Calculated properties

[r2SCAN+rVV10] isolated slab with 5 metal-atom layers built from bulk P21/c Hf₀.₅Zr₀.₅O₂ in the (111) orientation, cations ordered in alternating Hf and Zr planes, 4 HF per surface, in-plane cell area 49 Å² (remark: not checked against measurements; sensitive to the arrangement of H): mean bond length of H2O bound to 1 cation (at the face with the lower vacuum level) = 2.25 Å, mean Bader charge of H2O bound to 1 cation (at the face with the lower vacuum level) = 0.06 e
[rev-vdW-DF2] CH₂CHCCH(a) → CH₂CHCC(a) + H(a) on the Ru(101̄5) facet (remark: this method missed its lab check): activation barrier from the adsorbed reactant = 0.21 eV, energy of the transition state relative to the gas-phase reactant = -3.97 eV
[rev-vdW-DF2] amorphous Si3N4 with 4.3 F and 4.3 NH per nm², band of the N-H stretch of weakly hydrogen-bonded NH bonded to two Si (one mode per cell), 1.2 nm² cell (remark: such values missed their lab check in r2SCAN+rVV10; one small patch, and a learned potential made the glass): harmonic wavenumber = 3435 cm-1
[detailed balance with unit sticking on rev-vdW-DF2] H₂O/Al₃Ta(110) (Al-terminated) (remark: this method missed its lab check on binding energies): log10 of the desorption rate constant in s⁻¹ (200 °C) = 9.9, log10 of the desorption rate constant in s⁻¹ (300 °C) = 10.7, log10 of the desorption rate constant in s⁻¹ (400 °C) = 11.3